1. SrPdO3 (strontium palladium oxide) (P6322): DFT (LDA) (remark: doubtful: it includes the strain energy of another functional's geometry) enthalpy of formation -1.77 eV per atom
2. TaNb3Sn2 (Amm2): LAK (remark: doubtful: it includes the strain energy of another functional's geometry) enthalpy of formation -0.09 eV per atom